Calculated properties

Crystal & System & Functional & Remark & Indium-115 quadrupolar coupling C_Q [MHz] \\
\hline
amorphous InGaZnO4 & In atom (bonded to 5 O; 3.50 Å from the defect) at interstitial H (charge -1; as H on metal; nearest metals Ga at 1.5 Å, Zn at 2.3 Å, Ga at 2.5 Å, Ga at 2.9 Å and Zn at 3.0 Å) & HSE06 on r²SCAN geometries & such values missed their lab check, which had only other elements; a learned potential made the glass; the structure isn't a minimum in HSE06; usually not the lowest form at this charge & 217 \\